First-principles data

At the PBEsol level, Ag$_{6}$Ge$_{2}$O$_{7}$ (No. 4) (uniaxial strain ε = +2% along [001]) shows a strain energy of 0.314 meV per atom and an applied uniaxial stress (σ > 0 for tension) of 0.317 GPa.
At the r²SCAN+D3(BJ)-ATM level, C10H4Br4N2 (Cc) (at 6 GPa) shows an electron effective mass m* of 2.08 m₀.
According to PET-OMAD-S (machine-learned potential), Al7PAs2Sb4 (R3m) (remark: without LO-TO splitting) has a highest phonon wavenumber at q = 0 (without LO–TO splitting) of 412 cm⁻¹.
At the PET-OMAD-S (machine-learned potential) level, hexagonal lanthanum sesquioxide (No. 164) (+2.4% [0001]/[1$\bar{1}$00] shear strain) (remark: doubtful: it relaxed to a cell whose proportions differ from the given one's by over 8%) shows a strain energy of 2.110 meV per atom and a shear stress of 1.606 GPa.
According to TM, Ge9C7 (P3m1) has a calculated E$_{g}$ of 0.00 eV.
At the r²SCAN+rVV10 level, MoS$_{4}$Se$_{2}$Sn$_{2}$ (No. 12) shows an electronic DOS in a window of about ±0.2 eV centered on the Fermi energy of 0.191 states/eV per atom, a spin polarization near the Fermi level of 65.52 % and a largest on-site spin moment of 1.644 Bohr magnetons.
According to SevenNet-0 (machine-learned potential), Co$_{3}$Mn$_{2}$Si (No. 65) (remark: without LO-TO splitting) has a highest phonon wavenumber at q = 0 (without LO–TO splitting) of 359 cm⁻¹.
At the HSE06 level, Be3PbS4 (P-43m) shows a lowest Γ-point phonon frequency excluding acoustic modes (imaginary reported as negative) of 95.67 cm⁻¹.
At the r2SCAN level, GeO$_{6}$Si$_{2}$ (No. 21) ((001) in-plane biaxial strain of -0.8%) shows a maximum distance from Si to its first-shell neighbors of 1.611 Å and a strain component in the direction normal to (001) of 0.972 %.
According to PBEsol, Au$_{3}$Pd$_{4}$Ta$_{2}$ (No. 12) has a mean atomic volume of 15.7 Å³ per atom.
According to MACE-MPA-0 (machine-learned potential), Pb2Cd2S3Se (P4/mmm) has a second-order elastic constant C$_{44}$ of 19.00 GPa, a Poisson's ratio ν$_{H}$ in the Hill approximation of 0.296, a polycrystalline longitudinal sound velocity of 3.521 km s⁻¹, a v$_{t}$ (polycrystal) of 1.896 km s⁻¹ and a Debye temperature from elastic wave velocities of 215.7 K.
According to r2SCAN, RaIrPtSe6 (P312) has a lattice parameter a of 6.413 Å, a c lattice constant of 7.522 Å, a ρ of 6.737 g/cc and an average nearest-neighbor distance ⟨d$_{NN}$⟩ of 2.564 Å.
According to PBEsol, C$_{2}$Ge$_{3}$Sn$_{5}$ (No. 160) has an electronic DOS in a window of about ±0.2 eV centered on the Fermi energy of 0.194 states/eV per atom.
According to MACE-MPA-0 (machine-learned potential), Hg6SSeTe4 (P3m1) (remark: without LO-TO splitting) has a highest phonon wavenumber at q = 0 (without LO–TO splitting) of 224 cm⁻¹.
At the PET-OMat-S (machine-learned potential) level, KIBr2 (R-3m) shows a ΔH$_{f}$ of -1.10 eV per atom.
According to r2SCAN, Cl$_{2}$LiO$_{4}$Sb$_{3}$ (No. 38) has a mean atomic volume of 16.5 Å³ per atom.
According to PET-OMat-S (machine-learned potential), CGeY$_{3}$ (No. 221) has a bulk modulus B$_{0}$ of 81 GPa.
At the vdW-DF level, scheelite strontium tungsten oxide (+1.5% [001]/[100] shear strain) shows a strain energy of 0.347 meV per atom and a shear stress of 0.477 GPa.
According to rev-vdW-DF2, zirconium(IV) molybdate (No. 164) (under 1.5 GPa pressure) has a ΔV/V$_{0}$ of -14.32 %.
At the MACE-MPA-0 (machine-learned potential) level, Ni2AgAl3 (P3m1) shows a second-order elastic constant C$_{44}$ of 37.33 GPa, a Poisson's ratio ν$_{H}$ in the Hill approximation of 0.341, a polycrystalline longitudinal sound velocity of 5.044 km s⁻¹, a v$_{t}$ (polycrystal) of 2.478 km s⁻¹ and a Debye temperature from elastic wave velocities of 342.3 K.
According to r2SCAN, S$_{4}$Sc$_{5}$Se (No. 71) (uniaxial strain ε = -1% along [100]) has a maximum distance from S to its first-shell neighbors of 2.638 Å and a mean strain normal to the load axis of 0.323 %.
At the PBEsol level, HfCo2Sn (Pm-3m) (remark: doubtful) shows an average nearest-neighbor distance ⟨d$_{NN}$⟩ of 2.654 Å.
At the PBEsol level, InScSe$_{6}$Zn$_{3}$ (No. 146) shows a calculated lowest direct band-gap energy E$_{dir}$ of 1.429 eV.
At the vdW-DF3-opt1 level, C$_{8}$CoRu$_{3}$Sc$_{4}$ (No. 121) shows an electronic DOS in a window of about ±0.4 eV centered on the Fermi energy of 0.436 states/eV per atom.